Calculated properties

compound, case, method, remark, result
amorphous SiO2 with 4.1 OH per nm², "reaction [C7H5O2]* + HfCl4 → Cl* + [C7H5O2]HfCl3 at a full inhibitor layer of benzoic acid (bound by PhCOOH + OH* → C7H5O2* + H2O; 3.4 per nm²), 1.45 nm² cell, gas at 10 Pa", transition-state theory on optB88-vdW//r2SCAN+rVV10, not checked against measurements; an unconfirmed saddle; one patch of a glass that a learned potential made; the slab has a lower form; with estimated vibrations, "log10 of the net rate per site in s⁻¹ at 150 °C, ignoring competing reactions -2.5; log10 of the net rate per site in s⁻¹ at 250 °C, ignoring competing reactions -2.2; log10 of the net rate per site in s⁻¹ at 350 °C, ignoring competing reactions -2.0"
amorphous HfO2 (6.7 OH/nm²) after the reaction Ru(dmbd)(CO)3 → Ru(dmbd)(CO)2* + CO, "reaction Ru(dmbd)(CO)2* + H2 → Ru(dmbd)(CO)2(H2) (which leaves the surface), 1.19 nm² cell, gas at 10 Pa", transition-state theory on optB88-vdW//r2SCAN+rVV10, not checked against measurements; one patch of a glass that a learned potential made; the precursor's own reaction is doubtful, "Arrhenius E_a of the reaction from the adsorbed state at 250 °C 0.64 eV; log10(k/s⁻¹) from the adsorbed state at 250 °C 6.6; decadic logarithm of the reverse reaction rate constant, k in s⁻¹, at 250 °C 9.7; E_A (Arrhenius) for volatile product desorption at 250 °C 0.80 eV; log10(k_des/s⁻¹) of the gaseous product at 250 °C 10.1; log10 of the reactive sticking probability at 250 °C -6.7"
clean W(110), "full inhibitor layer of (tert-butyl)(dimethylamino)dimethylsilane (bound by SiMe2(tBu)(NMe2) → SiC8H20N* + ½ H2), 1.48 nm² cell, 2.0 molecules per nm²", r2SCAN+rVV10, its electronic state is in doubt, average length of the C–W bonds anchoring the molecules to the surface 2.38 angstrom; average length of the N–W bonds anchoring the molecules to the surface 2.40 angstrom; mean net Bader charge of the largest adsorbed fragment per molecule -0.66 e; change in surface dipole moment per simulation cell from the uninhibited surface (positive when its positive end faces outward) 1.55 e Å
bare TiN(100) surface, "MoCl5 adsorbed on a full inhibitor layer of diethyl sulfide (bound by Et2S → C2H5S* + C2H5*; 2.2 per nm²), 1.78 nm² cell, gas at 10 Pa", transition-state theory on rev-vdW-DF2//r2SCAN+rVV10, not checked against measurements; with estimated vibrations, "lg θ_eq for molecular adsorption at 400 °C, with no reactions considered 0.0"
amorphous MoO3 with 4.1 OH per nm² (a model of molybdenum's native oxide), "reaction C4H9S* + H2 → BuSH + H* at a full inhibitor layer of butanethiol (bound by BuSH + OH* → C4H9S* + H2O; 4.1 per nm²), 1.46 nm² cell", HSE06-D3(BJ)//r2SCAN+rVV10, r2SCAN+rVV10 missed its lab check on layers' densities and losses; a lower path may exist; one patch of a glass that a learned potential made, activation barrier relative to the adsorbed state 1.43 eV; transition-state energy relative to the separated reactants 1.36 eV
"hydroxylated monoclinic ZrO2(-111), with 4.5 bridging OH per nm², carrying the product of O-H* + Mo(NMe2)4 → O-Mo(NMe2)3* + HNMe2", "reaction Mo(NMe2)3* + H2 → MoH(NMe2)2* + HNMe2 (with further changes of bonds), 1.33 nm² cell", HSE06-D3(BJ)//r2SCAN+rVV10, not checked against measurements; a structure isn't fully relaxed; the precursor's own reaction is doubtful, "reaction energy before product desorption, relative to the separated reactants -0.07 eV"
clean Cu(110), "reaction C4H9S* → C4H9* + S* at a full inhibitor layer of butanethiol (bound by BuSH → C4H9S* + ½ H2; 5.6 per nm²), 1.08 nm² cell", transition-state theory on optB88-vdW//r2SCAN+rVV10, "r2SCAN+rVV10 missed its lab check on layers' densities and losses; a surface atom is also pulled from its site; other bonds change too; the product can fall back, so it assumes a further step that takes 1 s; the products may lie far above their lowest places; with estimated vibrations", "log10 of the net rate per site in s⁻¹ at 150 °C, ignoring competing reactions -2.9; log10 of the net rate per site in s⁻¹ at 250 °C, ignoring competing reactions -2.3; log10 of the net rate per site in s⁻¹ at 350 °C, ignoring competing reactions -1.9; log10 of the net rate per site in s⁻¹ at 450 °C, ignoring competing reactions -1.6"
bare NiAl(110) surface, "reaction Ru(tmm)(CO)3 → C7H5O3Ru* + H* (by C-H scission; Ru(tmm)(CO)3 = tricarbonyl(trimethylenemethane)ruthenium), 0.92 nm² cell", RPBE//r2SCAN+rVV10, r2SCAN+rVV10 missed its lab check on barriers; a higher saddle may lie on the way, transition-state energy relative to the separated reactants 1.77 eV
clean Ru(0001), "H2O adsorbed on a full inhibitor layer of chlorotrimethylsilane (bound by SiMe3Cl → SiC3H8Cl* + ½ H2; 2.5 per nm²), 1.57 nm² cell", transition-state theory on optB88-vdW//r2SCAN+rVV10, r2SCAN+rVV10 missed its lab check on layers' densities and losses; includes a rearrangement of the surface; some of the layer's molecules broke further as it was packed, "E_a(molecular desorption, 250 °C) in the Arrhenius rate law 0.40 eV; log10 of the molecular desorption rate constant in s⁻¹ at 150 °C 11.5; log10 of the molecular desorption rate constant in s⁻¹ at 250 °C 12.4; log10 of the molecular desorption rate constant in s⁻¹ at 350 °C 13.0"
amorphous Al2O3 surface bearing 7.2 OH groups per nm², "bis(acetylacetonato)dicarbonylruthenium adsorbed, 2.22 nm² cell", ωB97M-V//r2SCAN+rVV10, not checked against measurements; one patch of a glass that a learned potential made; the slab has a lower form, "adsorption energy of the intact molecule, negative when bound -1.55 eV"
"bare cubic TaN(100), distorted", "reaction MoCl5 → MoCl4* + Cl* at a full inhibitor layer of pyridine (bound by pyridine → C5H4N* + ½ H2; 5.2 per nm²), less one molecule per cell,, 1.54 nm² cell, gas at 10 Pa", transition-state theory on rev-vdW-DF2//r2SCAN+rVV10, "not checked against measurements; each molecule is taken to wait as the bound ion; from a constrained structure, not a true saddle; the adsorbed precursor is ionized, so this holds only at about one per cell; the ideal slab's distortion is peculiar to this cell; the top may be a constrained point on the way into the layer; with estimated vibrations", Arrhenius E_a of the reaction from the adsorbed state at 400 °C 0.30 eV; log10(k/s⁻¹) from the adsorbed state at 400 °C 9.9
bare Pt(111), "reaction Ru(cymene)(chd) → C16H21Ru* + H* (by C-H scission; Ru(cymene)(chd) = (1,3-cyclohexadiene)(p-cymene)ruthenium), 1.07 nm² cell, gas at 10 Pa", transition-state theory on optB88-vdW//r2SCAN+rVV10, r2SCAN+rVV10 missed its lab check on sticking probabilities; a higher saddle may lie on the way; crowded by its periodic images; its electronic state is in doubt, "decadic logarithm of the reverse reaction rate constant, k in s⁻¹, at 250 °C 7.7; log10 of the reactive sticking probability at 250 °C 0.0"
wurtzite CoO(0001) with 5.7 bridging OH per nm² (a model of cobalt's native oxide), "reaction O-[C6H11]* + MoO2Cl2 → O-MoOCl2(O[C6H11])* at a full inhibitor layer of 3-hexyne (bound by hexyne + H* → C6H11*; 2.8 per nm²), 1.40 nm² cell, gas at 10 Pa", transition-state theory on HSE06-D3(BJ)//r2SCAN+rVV10, not checked against measurements; an unconfirmed saddle; its electronic state is in doubt; with estimated vibrations, log10(k/s⁻¹) from the adsorbed state at 400 °C 1.5
clean Mo(110), "inhibitor layer of benzenethiol (bound by PhSH → C6H5S* + ½ H2), 1.54 nm² cell", optB88-vdW//r2SCAN+rVV10, r2SCAN+rVV10 missed its lab check on layers' densities and losses, "saturation packing density, limited by available sites or by a loss of over 2.0 eV in energy gain relative to the first molecule 2.0 molecules per nm²"
"disordered RuO2 layer on Ru(0001), with 3.8 OH per nm² (a model of ruthenium's native oxide)", "H2 adsorbed on a full inhibitor layer of butanethiol (bound by BuSH + OH* → C4H9S* + H2O; 3.8 per nm²), 1.57 nm² cell", RPBE//r2SCAN+rVV10, r2SCAN+rVV10 missed its lab check on layers' densities and losses; a structure isn't fully relaxed; its electronic state is in doubt; one patch of a glass that a learned potential made, "adsorption energy of the intact molecule, negative when bound 0.16 eV"